DFT results

Formula & Space group & Method & Result \\
\hline
Pb2UF8 & I4/mmm & r²SCAN+U & U atomic magnetic moment μ(U) 1.71 μB \\
LiScVCl6 & P-31c & r²SCAN+U & V atomic magnetic moment μ(V) 2.48 μB \\
tetragonal Fe$_{4}$CoGa & P4/mmm & DFT (r2SCAN) & Co atomic magnetic moment μ(Co) 1.96 μB; Ga atomic magnetic moment μ(Ga) -0.10 μB \\
Ni3Pt4Ga & I4/mmm & DFT (r2SCAN) & Pt atomic magnetic moment μ(Pt) 0.25 μB \\
tetragonal La$_{2}$Ni$_{3}$RhSn$_{4}$ & P-4m2 & DFT (r2SCAN) & Rh atomic magnetic moment μ(Rh) 0.29 μB \\
triclinic C$_{28}$H$_{32}$MnN$_{10}$O$_{8}$ & P-1 & r²SCAN+rVV10 & Mn atomic magnetic moment μ(Mn) 4.24 μB \\
cubic Rb$_{2}$RuBr$_{6}$ & Fm-3m & r²SCAN+rVV10 & Ru atomic magnetic moment μ(Ru) 1.42 μB; Br atomic magnetic moment μ(Br) 0.04 μB \\
KMo(SO4)2 & P-3 & r²SCAN+U & Mo atomic magnetic moment μ(Mo) 1.80 μB \\
trigonal HfW$_{3}$Fe$_{8}$ & P3m1 & DFT (r2SCAN) & Hf atomic magnetic moment μ(Hf) -0.26 μB \\
tetragonal Sc$_{2}$MoMn & P4mm & DFT (r2SCAN) & Mo atomic magnetic moment μ(Mo) -0.94 μB; Mn atomic magnetic moment μ(Mn) 2.98 μB \\
Ti3TeCl7 & P3m1 & r²SCAN+U+rVV10 & Ti atomic magnetic moment μ(Ti) 0.85 μB; Te atomic magnetic moment μ(Te) -0.07 μB \\
rhombohedral Na$_{5}$Am$_{3}$O$_{8}$ & R-3m & DFT (r2SCAN) & Am atomic magnetic moment μ(Am) 4.94 μB \\
Co2PdPtSi2 & P4mm & DFT (r2SCAN) & Co atomic magnetic moment μ(Co) 0.27 μB \\
monoclinic Mn$_{3}$NiAs$_{4}$ & P2/m & DFT (r2SCAN) & Ni atomic magnetic moment μ(Ni) -0.35 μB \\
tetragonal Sc$_{5}$Co$_{2}$Te & I4/mcm & DFT (r2SCAN) & Co atomic magnetic moment μ(Co) 0.77 μB \\
tetragonal Nb$_{6}$MoCr & I4/mmm & DFT (r2SCAN) & Mo atomic magnetic moment μ(Mo) 0.03 μB; Cr atomic magnetic moment μ(Cr) 1.84 μB \\
TaW2Se2S4 & P3m1 & r²SCAN+rVV10 & Ta atomic magnetic moment μ(Ta) 0.36 μB \\
triclinic C$_{20}$H$_{16}$N$_{14}$Ni & P-1 & r²SCAN+rVV10 & Ni atomic magnetic moment μ(Ni) 1.63 μB \\
tetragonal NiRuRh$_{2}$ & P4/mmm & DFT (r2SCAN) & Ni atomic magnetic moment μ(Ni) 0.85 μB; Ru atomic magnetic moment μ(Ru) -0.08 μB; Rh atomic magnetic moment μ(Rh) 0.23 μB \\
BaCu(PO4)F & P212121 & DFT (r2SCAN) & Cu atomic magnetic moment μ(Cu) 0.73 μB; F atomic magnetic moment μ(F) 0.06 μB \\
YCu3Ni4O12 & Im-3 & r²SCAN+U & Cu atomic magnetic moment μ(Cu) 0.13 μB; Ni atomic magnetic moment μ(Ni) 1.12 μB; O atomic magnetic moment μ(O) -0.08 μB \\
rhombohedral Rb$_{3}$Tl$_{3}$CoBr$_{8}$ & R-3m & r²SCAN+U+rVV10 & Co atomic magnetic moment μ(Co) 2.71 μB \\
hexagonal La$_{6}$In$_{2}$Ge & P-62m & DFT (r2SCAN) & In atomic magnetic moment μ(In) -0.12 μB; Ge atomic magnetic moment μ(Ge) -0.06 μB \\
monoclinic Ni$_{3}$Ir$_{2}$Pt$_{2}$ & C2/m & DFT (r2SCAN) & Ir atomic magnetic moment μ(Ir) 0.46 μB; Pt atomic magnetic moment μ(Pt) 0.30 μB \\